Calculated properties

We ran binary-encounter-Bethe (BEB) theory on G0W0 levels//ωB97X-D3(BJ) on gaseous SiMe(NEt2) (name: (diethylamido)(methyl)silicon) (remark: not checked against measurements) and found that its k_ion (Maxwellian electrons, k_BT = 2 eV) is 8.9e-16 m³/s, its k_ion (Maxwellian electrons, k_BT = 3 eV) is 5.8e-15 m³/s, its k_ion (Maxwellian electrons, k_BT = 5 eV) is 3.3e-14 m³/s and its k_ion (Maxwellian electrons, k_BT = 10 eV) is 1.6e-13 m³/s. We ran binary-encounter-Bethe (BEB) theory on Hartree-Fock orbitals with an ωB97M-V threshold on gaseous Sn(MeCp)2 (name: bis(methylcyclopentadienyl)tin) (remark: not checked against measurements) and found that its k_ion (Maxwellian electrons, k_BT = 2 eV) is 2e-15 m³/s, its k_ion (Maxwellian electrons, k_BT = 3 eV) is 1.1e-14 m³/s, its k_ion (Maxwellian electrons, k_BT = 5 eV) is 5.7e-14 m³/s and its k_ion (Maxwellian electrons, k_BT = 10 eV) is 2.5e-13 m³/s.